First-principles data

1. 2H-MoS2, substitutional Li on the Mo site, sublattice concentration 1/8: optB88-vdW (remark: doubtful: it includes the strain energy of another functional's geometry) ΔE_sub 4.1 eV
2. Ru5Rh2Al7 (space group No. 10), substitutional Cu on the Rh site, sublattice concentration 1/4: DFT-r2SCAN ΔE_sub 1.2 eV
3. 2H-NbS2, substitutional Sr on the Nb site, sublattice concentration 1/8: r2SCAN+D3(BJ)+SOC (remark: doubtful: it includes the strain energy of another functional's geometry) ΔE_sub 2.6 eV
4. HfTiMn4 (space group F-43m), Mo substituting for Ti, 1 in 4: DFT-PBEsol ΔE_sub 0.9 eV